Compound, Symmetry, System, Method, N(E) within ~0.2 eV of EF [states/eV per atom], Spin polarisation near the Fermi level [%], Largest single-site spin moment (m_max) [Bohr magnetons]
Mn3Ga2Al2(100) surface, "C2/m, No. 12", 12.1 Å thin film, r2SCAN meta-GGA, 0.569, -33.21, 3.727